InBNP [P3m1], (112̄0) surface, d_slab = 5.1 Å
functional: DFT (r2SCAN)
E_vac − E_VBM: 5.1 eV